First-principles data

formula & symmetry & case & functional & remark & result \\
\hline
ZnO (zinc(II) oxide) & - & zinc-site manganese, defect conc. 1E20/cm3, q = +1, 4 unpaired e⁻, excl. free-carrier scattering & PBEsol (partly with r²SCAN force constants) + T-matrix and Boltzmann transport & the same calculation in r2SCAN missed its lab check on dopants that give free carriers; the defect's scattering is probably a little low; leaves out scattering by the defect's spin or reorientation; from a small supercell, whose images affect the defect strongly; sensitive to a small gap between the defect's levels & lattice thermal conductivity at 300 K (perpendicular to c) 34.4 W/(m K); lattice thermal conductivity at 300 K (along c) 36.0 W/(m K) \\
beta-gallia & - & interstitial nitrogen, uncharged, 1 unpaired spin per defect, 1×10^20 defects per cm³, mean over directions & HSE06 (partly with r²SCAN force constants) + T-matrix and Boltzmann transport & the same calculation in r2SCAN missed its lab check; leaves out scattering by the defect's spin or reorientation & lattice thermal conductivity at 300 K (free paths limited by boundaries to 20 nm) 5.12 W/(m K); lattice thermal conductivity at 300 K (free paths limited by boundaries to 100 nm) 8.02 W/(m K); lattice thermal conductivity at 300 K (free paths limited by boundaries to 1000 nm) 12.0 W/(m K) \\
MgO (magnesia) & - & magnesium-site vanadium, defect conc. 1E20/cm3, q = +1, 2 unpaired e⁻, excl. free-carrier scattering & PBEsol (partly with r²SCAN force constants) + T-matrix and Boltzmann transport & the same calculation in r2SCAN missed its lab check on dopants that give free carriers; leaves out scattering by the defect's spin or reorientation; sensitive to a small gap between the defect's levels & lattice thermal conductivity at 300 K (with only the defect's mass change) 48.0 W/(m K) \\
ZnInGaO4 & R3m & Gd on In's site, ordered model, neutral, 1e20 defects/cm³, averaged over directions & HSE06 (partly with r²SCAN force constants) + T-matrix and Boltzmann transport & the same calculation in r2SCAN missed its lab check; the real, disordered material conducts heat much less well & lattice thermal conductivity at 300 K (with only the defect's mass change) 23.8 W/(m K); lattice thermal conductivity at 300 K (with only the defect's force-constant change) 23.8 W/(m K) \\
AlN (aluminum nitride) & - & aluminum-site nickel, defect conc. 1E20/cm3, q = -1, 2 unpaired e⁻, excl. free-carrier scattering & r²SCAN + T-matrix and Boltzmann transport & this method missed its lab check on dopants that give free carriers; the defect's scattering is probably a little low; leaves out scattering by the defect's spin or reorientation & lattice thermal conductivity at 300 K (perpendicular to c) 131 W/(m K); lattice thermal conductivity at 300 K (along c) 137 W/(m K) \\
Ge (germanium) & - & substitutional strontium impurity, charge state -2, Sr relaxed off-center, resembling an interstitial–vacancy pair, free-carrier scattering neglected & HSE06 (partly with r²SCAN force constants) + T-matrix and Boltzmann transport & the same calculation in r2SCAN missed its lab check on dopants that give free carriers; from a small supercell, whose images affect the defect strongly; rough, as an atom is too loosely held to be harmonic & lattice thermal conductivity at 300 K (1e17 defects/cm³) 66.0 W/(m K); lattice thermal conductivity at 300 K (1e18 defects/cm³) 62.5 W/(m K); lattice thermal conductivity at 300 K (1e19 defects/cm³) 46.9 W/(m K); lattice thermal conductivity at 300 K (1e20 defects/cm³) 19.9 W/(m K) \\
beta-silicon nitride & - & silicon-site phosphorus, charge state -3, off-site P (interstitial–vacancy-like), free-carrier scattering neglected, defect concentration 1×10²⁰ cm⁻³, directionally averaged & HSE06 (partly with r²SCAN force constants) + T-matrix and Boltzmann transport & the same calculation in r2SCAN missed its lab check on dopants that give free carriers; may not be converged in the phonon mesh; this method makes the pure crystal's conductivity far too high & lattice thermal conductivity at 300 K (with only the defect's mass change) 203 W/(m K) \\
3C-silicon carbide & - & interstitial cobalt, charge state -1, free-carrier scattering neglected, defect concentration 1 × 10²⁰ cm⁻³ & HSE06 (partly with r²SCAN force constants) + T-matrix and Boltzmann transport & the same calculation in r2SCAN missed its lab check on dopants that give free carriers; the defect's scattering is probably a little low; may not be converged in the phonon mesh & lattice thermal conductivity at 300 K (free paths limited by boundaries to 20 nm) 31.6 W/(m K); lattice thermal conductivity at 300 K (free paths limited by boundaries to 100 nm) 70.7 W/(m K); lattice thermal conductivity at 300 K (free paths limited by boundaries to 1000 nm) 118 W/(m K) \\
α-aluminium oxide & - & aluminum-site hafnium, charge state -1, free-carrier scattering neglected, defect concentration 1 × 10²⁰ cm⁻³ & PBEsol (partly with r²SCAN force constants) + T-matrix and Boltzmann transport & the same calculation in r2SCAN missed its lab check on dopants that give free carriers; the defect's scattering is probably a little low; may not be converged in the phonon mesh & lattice thermal conductivity at 300 K (perpendicular to c) 21.8 W/(m K); lattice thermal conductivity at 300 K (along c) 22.1 W/(m K) \\
zinc-blende GeSi & F-43m & Mg on Si's site, ordered model, neutral, 2 unpaired electrons, 1e20 defects/cm³ & PBEsol (partly with r²SCAN force constants) + T-matrix and Boltzmann transport & the same calculation in r2SCAN missed its lab check; leaves out scattering by the defect's spin or reorientation; the change in the bonds probably reaches beyond the atoms calculated; rough, as its electronic state depends on the k-points; the real, disordered material conducts heat much less well & lattice thermal conductivity at 300 K (with only the defect's mass change) 108 W/(m K); lattice thermal conductivity at 300 K (with only the defect's force-constant change) 36.6 W/(m K) \\
zinc-blende InP & F-43m & Cl on P's site, neutral, Cl relaxed off the site, like an interstitial beside a vacancy & HSE06 (partly with r²SCAN force constants) + T-matrix and Boltzmann transport & the same calculation in r2SCAN missed its lab check; rough, as it's largely extrapolated to long waves; rough, as an atom is too loosely held to be harmonic & lattice thermal conductivity at 300 K (1e21 defects/cm³) 4.79 W/(m K) \\
baddeleyite (zirconium oxide) & - & oxygen monovacancy (V_O), orientation average for 1×10²⁰ neutral defects per cm³ on 3-coordinated O sites & HSE06 (partly with r²SCAN force constants) + T-matrix and Boltzmann transport & the same calculation in r2SCAN missed its lab check; the change in the bonds probably reaches beyond the atoms calculated; the host's anharmonic force constants fit less well than usual; a lower structure may have been missed; this charge state may not be the stable one & lattice thermal conductivity at 300 K (free paths limited by boundaries to 20 nm) 4.78 W/(m K); lattice thermal conductivity at 300 K (free paths limited by boundaries to 100 nm) 6.83 W/(m K); lattice thermal conductivity at 300 K (free paths limited by boundaries to 1000 nm) 8.84 W/(m K) \\
monoclinic HfO2 & P21/c & As on O's site, threefold O site, charge +5, As relaxed off the site, like an interstitial beside a vacancy, no free-carrier scattering, 1e20 defects/cm³, averaged over directions & PBEsol (partly with r²SCAN force constants) + T-matrix and Boltzmann transport & the same calculation in r2SCAN missed its lab check on dopants that give free carriers; the host's anharmonic force constants fit less well than usual & lattice thermal conductivity at 300 K (with only the defect's mass change) 12.6 W/(m K) \\
wurtzite GaN & P63mc & Cu on Ga's site, neutral, 2 unpaired electrons, 1e20 defects/cm³, averaged over directions & PBEsol (partly with r²SCAN force constants) + T-matrix and Boltzmann transport & the same calculation in r2SCAN missed its lab check; leaves out scattering by the defect's spin or reorientation; rough, as its electronic state depends on the k-points; sensitive to a small gap between the defect's levels & lattice thermal conductivity at 300 K (with only the defect's mass change) 221 W/(m K); lattice thermal conductivity at 300 K (with only the defect's force-constant change) 71.6 W/(m K) \\